At the DFT (PBEsol) level, BeMgS6Zn4 (Cm, #8) (under uniaxial strain of +2% in the [100] direction) shows an electron band mass of 0.22 m0.
According to GW (G0W0 from r2SCAN), SiC (P3m1) has a theoretical lowest direct band-gap energy E_dir of 4.057 eV. Measurements on SiC (cubic, F-43m) find a smallest direct gap of 6.0 eV (300 K).
At the r2SCAN+D3(BJ) level, C6H8N10O10 (P-1, #2) (ε_biax = -0.8% in the (010) plane) shows a theoretical energy band gap of 2.6 eV.
At the SCAN+rVV10 level, AsMnPd5 (P4/mmm, #123) (two-up, one-down spin sequence) shows a theoretical energy band gap of 0.0 eV.
According to DFT (PBEsol), B1 NY (ε_biax = -1.5% in the (111) plane) has a theoretical energy band gap of 0.0 eV. In the lab, unstrained NY (Fm-3m) shows a band gap of 1.5 eV.
According to DFT-LDA, Ag3AsO3 (R3c, #161) has an electron band mass of 1.03 m0.
According to PET-OMAD-S (machine-learned potential), C5Hf2Si2W (R3m, #160) has a bulk modulus B of 183 GPa.
At the r2SCAN+D3(BJ) level, AgF12Sb2 (P-1, #2) (ε_biax = +1.6% in the (001) plane) (remark: doubtful: the average over energy may be far from the value at the Fermi level itself, and can even change the other way) shows an electronic DOS in a window of about ±0.4 eV centered on the Fermi energy of 0.208 states/eV per atom.